| Formula | Symmetry | Case | Theory | Remark | Result |
|---|---|---|---|---|---|
| TeSe | C2, #5 | (100) surface, 16.7 Å thick | PBEsol | - | mean distance to the nearest neighbour 2.596 Å; distance between the film's outermost nuclei 14.86 Å; shortest distance between two atoms 2.531 Å |
| ordered Ge0.375Si0.625 | R3m, #160 | neutral Si antisite on the Ge site (SiGe) (site 1 of 3), 32-atom cell, Ge-rich growth conditions | PBE | doubtful: it includes the strain energy of another functional's geometry | formation energy -0.13 eV |